First-principles data

When Nb at the (10$\bar{1}$2)[1$\bar{2}$10] symmetric tilt grain boundary of hcp Ru (substituting for Ru 1.3 Å from the boundary plane, one solute atom per 0.69 nm²) is calculated with DFT-r2SCAN (remark: this method missed its lab check), the E$_{seg}$ relative to a substitutional site in bulk Ru (negative if bound) is -0.25 eV.